Q: What does transition-state theory on PBEsol with r²SCAN+rVV10's prefactor give for a Sb adatom on Al(110) (remark: the same calculation in r2SCAN+rVV10 missed its lab check on barriers; the prefactor is assumed, and may be tenfold off)?
A: The rate constant kex(25 °C) per path for exchange with a surface atom is 0.43 s⁻¹, the rate constant kex(100 °C) per path for exchange with a surface atom is 130 s⁻¹, the rate constant kex(250 °C) per path for exchange with a surface atom is 90000 s⁻¹ and the rate constant kex(400 °C) per path for exchange with a surface atom is 3.3e+06 s⁻¹.

Task: estimate the transition-state theory on r²SCAN+rVV10 result for a single adsorbed tantalum atom on (110)-oriented copper strained 3% in biaxial tension (remark: not checked against measurements; the adatom is metastable, as it's lower once it enters or rearranges the surface; the prefactor is assumed, and may be tenfold off).
Answer: rate constant kex(25 °C) per path for exchange with a surface atom 8.3e+09 s⁻¹, rate constant kex(100 °C) per path for exchange with a surface atom 2.5e+10 s⁻¹ and rate constant kex(250 °C) per path for exchange with a surface atom 8.8e+10 s⁻¹

Q: What does transition-state theory on RPBE with r²SCAN+rVV10's prefactor give for a single W adatom on Au-substituted Mo(110) (Au in 1/4 of the top layer) (remark: not checked against measurements; the adatom is metastable, as it's lower once it enters or rearranges the surface; the added element's arrangement is assumed; the prefactor is assumed, and may be tenfold off)?
A: The rate constant kex(25 °C) per path for exchange with a surface atom is 0.037 s⁻¹, the rate constant kex(100 °C) per path for exchange with a surface atom is 22 s⁻¹, the rate constant kex(250 °C) per path for exchange with a surface atom is 32000 s⁻¹ and the rate constant kex(400 °C) per path for exchange with a surface atom is 1.8e+06 s⁻¹.

Task: estimate the transition-state theory on r²SCAN+rVV10 result for a Pt adatom on Ag(110) (remark: this method missed its lab check on barriers; the adatom is metastable, as it's lower once it enters or rearranges the surface; the prefactor is assumed, and may be tenfold off).
Answer: rate constant kex(25 °C) per path for exchange with a surface atom 8.5e+07 s⁻¹, rate constant kex(100 °C) per path for exchange with a surface atom 6.4e+08 s⁻¹, rate constant kex(250 °C) per path for exchange with a surface atom 6.4e+09 s⁻¹ and rate constant kex(400 °C) per path for exchange with a surface atom 2.3e+10 s⁻¹